First-principles data

Crystal & Case & Functional & Remark & Result \\
\hline
neutral aqueous hydrolysis of Si(CH$_3$)(OH)$_2$–NHSiH$_3$ (a cluster mimicking SiCN) at the Si–N bond & associative reaction in pure water with 3 more waters included explicitly & PBE0-D3(BJ)/SMD//B3LYP-D4 & this method missed its lab check & reactant-complex free energy at 25 °C, referenced to the free reactants 12.2 kJ mol⁻¹; Gibbs free energy of the intermediate (adduct) relative to the separated reactants at 25 °C 94.3 kJ mol⁻¹; relative free energy of the product complex (PC) at 25 °C, with the sum of the isolated reactants set to zero -20.5 kJ mol⁻¹ \\
non-crystalline In-Ga oxide of metal composition In:Ga = 1:5 & O atom (neighbours Ga at 1.89 Å (which has 5 O), In at 2.11 Å (6 O), In at 2.14 Å (5 O); 2.81 Å from the defect) at an O vacancy holding one H (charge -1; as H on metal; the missing O was bonded to 1 In and 2 Ga; nearest metals Ga at 1.9 Å, In at 2.0 Å, Ga at 2.4 Å, Ga at 3.4 Å and Ga at 3.6 Å) & HSE06 ΔSCF on r2SCAN geometries & not checked against measurements; a learned potential made the glass; metals trap two of the electrons, and in HSE06 such forms are almost never as stable as charge +1; without the cell's charged background, about 0.2 eV higher per unit of positive charge & O 1s XPS binding energy shift vs. the mean over O atoms in the defect-free film -0.81 eV \\
the product complex of the gas-phase reaction Si(CH3)3(NHSi(CH3)3) + HOSiH2OSiH2OH → Si(CH3)3(OSiH2OSiH2OH) + Si(CH3)3(NH2) & singlet; second reactant: a molecular model of a pair of neighbouring silanols; surface modeled: silica & PW6B95-D3(BJ)//ωB97X-D3(BJ) & not checked against measurements & enthalpy minus the summed enthalpies of the isolated reactants, all at 298 K -101.6 kJ mol⁻¹ \\
a vacancy of Mo beside an adatom of H in free-standing monolayer 2H-MoTe2 & - & hybrid DFT (HSE06) & - & maximum stable charge state 1 e; lower limit of the stable charge-state range -1 e \\
adatom of F on the S face of free-standing Janus 2H-MoSSe monolayer & - & r2SCAN+rVV10 & - & equilibrium charge state at midgap 0.00 e \\
(10-14) surface of CoCl$_2$ & reaction Co(NMe3)* + NMe3(g) → Co(NMe3)2* at a top Co atom (originally bonded to 5 Cl), lateral cell area of 1.49 nm² & r2SCAN+rVV10 & not checked against measurements & energy of reaction for ligand uptake -0.36 eV \\
freestanding (-111)-oriented monoclinic HfO$_2$ (P21/c) thin film with a thickness of 5 cation layers & unpassivated & r2SCAN+rVV10 & not checked against measurements & in-plane surface stress τ in the direction of the 6.69 Å cell vector (positive in tension) 3.96 N/m; diagonal component of the surface stress tensor perpendicular to the 6.69 Å lattice vector (tension taken as positive) 2.42 N/m; absolute in-plane shear surface stress parallel to the 6.69 Å cell edge 0.09 N/m \\
gaseous NbCl2⁻ & triplet, anion of: niobium dichloride & PBE0-D3(BJ)//ωB97X-D3(BJ) & the singlet is spin-contaminated, so the true gap is probably about twice this; a ground state's spin is unsure & triplet-to-singlet electronic energy change 0.21 eV \\